{"compound": "triclinic C8H10N2O4", "space_group": "P-1", "method": "HSE06 hybrid DFT", "calculated least direct gap [eV]": 4.44, "calculated band gap with spin-orbit coupling [eV]": 4.37}
{"compound": "orthorhombic neodymium osmium boride (NdOs2B2)", "space_group": "Fddd", "system": "189Os Mössbauer resonance", "method": "r2SCAN meta-GGA", "isomer shift against a source of ¹⁸⁹Ir (Os) [mm/s]": -0.83}
{"compound": "rhombohedral sodium copper selenide (Na3CuSe2)", "space_group": "R-3c", "method": "r2SCAN+rVV10", "calculated least direct gap [eV]": 2.73}
{"compound": "rhombohedral Sc-Fe-Co compound Sc2FeCo3", "space_group": "R-3m", "method": "r2SCAN meta-GGA", "net magnetic moment [μB per atom]": 0.84}
{"compound": "orthorhombic OsI2F2", "space_group": "Cmmm", "method": "r2SCAN+rVV10", "net magnetic moment [μB per atom]": 0.00}
{"compound": "monoclinic ytterbium copper molybdenum oxide (YbCu2Mo3O12)", "space_group": "P2_1/m", "method": "r2SCAN+U", "net magnetic moment [μB per atom]": 0.11}
{"compound": "BiO(NO3)", "space_group": "Aem2", "method": "r2SCAN+rVV10", "electron mass within layers [m_e]": 0.75, "electron density of states mass [m_e]": 1.8, "effective density of conduction states at 300 K [per cm³]": 5.9e+19, "distance to the next conduction band [eV]": 0.51, "hole mass [m_e]": 4.2, "hole mass within layers [m_e]": 2.9}
{"compound": "rhombohedral Ru-Rh-Pt-Ga compound RuRh2PtGa4", "space_group": "R-3m", "method": "r2SCAN meta-GGA", "absorption of a small sphere in water (400 to 700 nm) [μm²/μm³]": 16, "absorption of a small sphere in water (700 to 1350 nm) [μm²/μm³]": 6.1}
{"compound": "triclinic C18H13Br3N2O", "space_group": "P-1", "method": "r2SCAN+rVV10", "electrons per atom (filled shells, C 2p)": 2.7, "band centre from the valence band top (filled shells, C 2p) [eV]": -5.20, "electrons per atom (filled shells, H 1s)": 0.7, "band centre from the valence band top (filled shells, H 1s) [eV]": -6.02, "electrons per atom (filled shells, O 2p)": 4.6, "band centre from the valence band top (filled shells, O 2p) [eV]": -3.49}
{"compound": "RaGdAgSe3", "space_group": "Cmcm", "method": "r2SCAN+rVV10", "mean electron effective mass [electron masses]": 0.74}
{"compound": "CsGeI3", "space_group": "C2/m", "method": "r2SCAN+rVV10", "field gradient Vzz (Cs) [×10²¹ V/m²]": 2.52, "field gradient's asymmetry (Cs)": 0.01, "quadrupole coupling size (Cs) [MHz]": 0.209, "highest NQR line (Cs) [MHz]": 0.045}
{"compound": "Gd3ONTe2", "space_group": "Pnma", "method": "HSE06 hybrid DFT", "calculated band gap [eV]": 1.69}